crystal, space group, case, functional, γ_surf [J m-2]
Zn₂SnSiP₄, I-4, (121) surface, r2SCAN+rVV10, 1.1